Crystal, System, Functional, Remark, ¹⁷O C_Q [MHz], Asymmetry parameter of the nuclear quadrupole interaction
InGaZnO4 with an amorphous structure, "O atom (bonded to 2 In, 1 Ga and 1 Zn; 2.42 Å from the defect) at interstitial H (charge +1; as a hydroxyl; nearest metals Zn at 2.3 Å, In at 2.5 Å, Zn at 2.6 Å, Ga at 2.6 Å and Zn at 2.8 Å)", DFT (r2SCAN), such values missed their lab check; a learned potential made the glass, -2.14, 0.82